Calculated properties

* manganese distannide (Pnnm): PBEsol+DMFT (remark: not the ground state) maximum long-time d-shell magnetic moment in the paramagnetic phase 2.991 μB, largest instantaneous d-shell magnetic moment 3.238 μB
* YNiZn4 (P-6m2): DFT-PBEsol E_form -0.36 eV/atom